Task: estimate the ωB97X-D3(BJ) result for gaseous PCl2(NEt2)⁻ (doublet, anion of: dichloro(diethylamino)phosphine).
Answer: net atomic charge of phosphorus in the Hirshfeld scheme 0.12 e, min. signed Hirshfeld charge on one Cl atom -0.47 e, highest Hirshfeld charge on any Cl atom -0.46 e, q_Hirshfeld(NEt2) -0.19 e, spin population (Hirshfeld) of the phosphorus atom 0.74 and lowest integrated spin density on a single Cl atom (Hirshfeld partitioning) 0.04

Q: What does ωB97X-D3(BJ) give for gaseous P(tBu)⁺ (doublet, rearranged, cation of: (tert-butyl)phosphorus)?
A: The net atomic charge of phosphorus in the Hirshfeld scheme is 0.38 e and the spin population (Hirshfeld) of the phosphorus atom is 0.50.

Q: What does ωB97X-D3(BJ) give for gaseous PH(NMe2) (name: (dimethylamido)hydridophosphorus)?
A: The net atomic charge of phosphorus in the Hirshfeld scheme is 0.01 e, the q_Hirshfeld(terminal H on central P) is -0.02 e, the Hirshfeld charge on the NMe2 ligand is 0.01 e, the spin population (Hirshfeld) of the phosphorus atom is 0.70, the Hirshfeld spin population on the terminal H atom bonded to the central P is 0.03 and the Hirshfeld spin population of the NMe2 group is 0.26.

Q: What does ωB97X-D3(BJ) give for gaseous PCl2⁺ (singlet, cation of: phosphorus dichloride)?
A: The net atomic charge of phosphorus in the Hirshfeld scheme is 0.58 e and the net charge on each Cl atom from Hirshfeld population analysis is 0.21 e.

Q: What does ωB97X-D3(BJ) give for gaseous PHF2⁻ (doublet, anion of: difluorophosphine) (remark: the ion is at best metastable)?
A: The net atomic charge of phosphorus in the Hirshfeld scheme is -0.17 e, the net atomic charge of hydrogen in the Hirshfeld scheme is -0.07 e, the net charge on each F atom from Hirshfeld population analysis is -0.38 e, the spin population (Hirshfeld) of the phosphorus atom is 0.82, the spin population (Hirshfeld) of the hydrogen atom is 0.03 and the Hirshfeld Nα − Nβ for each F atom is 0.07.

Q: What does ωB97X-D3(BJ) give for gaseous PClBr2⁻ (doublet, anion of: dibromochlorophosphine)?
A: The net atomic charge of phosphorus in the Hirshfeld scheme is 0.06 e, the net atomic charge of chlorine in the Hirshfeld scheme is -0.16 e, the net charge on each Br atom from Hirshfeld population analysis is -0.45 e, the spin population (Hirshfeld) of the phosphorus atom is 0.75, the spin population (Hirshfeld) of the chlorine atom is 0.10 and the Hirshfeld Nα − Nβ for each Br atom is 0.07.

Task: estimate the ωB97X-D3(BJ) result for gaseous PHMe (name: hydrido(methyl)phosphorus).
Answer: net atomic charge of phosphorus in the Hirshfeld scheme 0.04 e, q_Hirshfeld(terminal H on central P) -0.01 e, total Hirshfeld charge of the methyl group -0.03 e, spin population (Hirshfeld) of the phosphorus atom 0.88, Hirshfeld spin population on the terminal H atom bonded to the central P 0.03 and net Hirshfeld spin population (α − β) on Me 0.09

Q: What does ωB97X-D3(BJ) give for gaseous PCl3 (name: phosphorus trichloride)?
A: The net atomic charge of phosphorus in the Hirshfeld scheme is 0.23 e and the net charge on each Cl atom from Hirshfeld population analysis is -0.08 e.